Calculated properties

r²SCAN+rVV10 predicts that Hg2PtCl7 [P-1] has a heat of formation of -0.73 eV atom⁻¹.

DFT-r2SCAN gives Rb2KLaF6 [P21/c] a heat of formation of -3.52 eV atom⁻¹.

DFT-HSE06 gives BaMg2BiSb [#156] a heat of formation of -0.85 eV atom⁻¹.

r²SCAN+rVV10 predicts that HgUO4 [#65] has a heat of formation of -2.31 eV atom⁻¹.

DFT-PBE predicts that RbIrSn4 [#140] has a heat of formation of -0.23 eV atom⁻¹.

DFT-PBEsol gives Pd6As2Te [#189] a heat of formation of -0.31 eV atom⁻¹.

DFT-HSE06 predicts that Al4CON2 [#6] has a heat of formation of -1.37 eV atom⁻¹.

DFT-r2SCAN gives Gd3O4Br [#123] a heat of formation of -3.42 eV atom⁻¹.

r²SCAN+rVV10 gives Zr2Sn2S7 [R-3m] a heat of formation of -1.17 eV atom⁻¹.

r²SCAN+rVV10 gives HfGeS4 [P2/m] a heat of formation of -1.08 eV atom⁻¹.

r²SCAN+rVV10 gives rubidium zirconate [#63] a heat of formation of -2.71 eV atom⁻¹.

DFT-r2SCAN gives Mg3Zr [#164] a heat of formation of 0.01 eV atom⁻¹.

r²SCAN+rVV10 gives TaAsS2 [R-3m] a heat of formation of -0.88 eV atom⁻¹.

r²SCAN+rVV10 gives RbTa2PSe2 [P63/mmc] a heat of formation of -1.02 eV atom⁻¹.

vdW-DF-cx predicts that LaHCl [#166] has a heat of formation of -1.52 eV atom⁻¹.

DFT-r2SCAN gives MgBeSi [#129] a heat of formation of 0.01 eV atom⁻¹.